At the r2SCAN meta-GGA level, URh2Cd2 (space group I4/mmm) (remark: the magnetic order is undecided) shows an energy advantage of parallel spin alignment over the best alternative arrangement of 1 meV per magnetic atom. According to r2SCAN+rVV10, Cs3As2I9 (space group P-3m1) has a mass density of 4.83 g cm⁻³, a ΔE vs. competing phases of 8 meV/atom and a cohesive energy (E_coh) of 2.47 eV per atom. At the r2SCAN+rVV10 level, Y2H3S (space group P4/nmm) shows a largest site-resolved magnetic moment of 0.03 μB, a saturation magnetization of 0.03 T, an absolute DOS spin polarization at EF of 0.0 % and an energy advantage of parallel spin alignment over the best alternative arrangement of 4 meV per magnetic atom. According to r2SCAN+rVV10, the (010) surface of BaMg2Pt (space group Cmcm) has a WF of 2.21 eV. At the PBEsol level, SiO2: α-quartz with 3 O added, in charge state −2, structure 138e6a shows an energy relative to the starting structure of -0.37 eV. According to HSE06 hybrid DFT, Tl2Si4O9 (space group C2) has a calculated minimum vertical gap between the valence and conduction bands of 4.17 eV. At the PBEsol level, MoS2: monolayer MoS2 with 1 H added and 3 Mo removed, structure 7ebf5e shows an energy relative to the starting structure of -1.87 eV. At the PET-MAD corrected by r2SCAN, by classical dynamics level, disodium trititanate (space group P2_1/m) shows an activation energy for Na diffusion with 2% Na vacancies from MD with a DFT-corrected potential of 1.03 eV. At the r2SCAN meta-GGA level, Rb2PdF6 (space group Fm-3m) shows a r2SCAN high-frequency relative permittivity of 2.27. According to r2SCAN+rVV10, YbGa5 (space group I4/mmm) has a ΔHf of -0.37 eV per atom. Experiment gives Ru2P (Pnma) a density of 9.855 g/cm³ (x-ray). According to r2SCAN meta-GGA, diruthenium phosphide (space group Pnma) has a mass density of 9.82 g cm⁻³, a ΔE vs. competing phases of 21 meV/atom, a cohesive energy (E_coh) of 5.77 eV per atom and a N(EF) of 0.67 per eV per atom. At the r2SCAN+rVV10 level, rubidium germanium tribromide (space group Pna2_1) shows a magnetic moment of 0.00 μB per atom.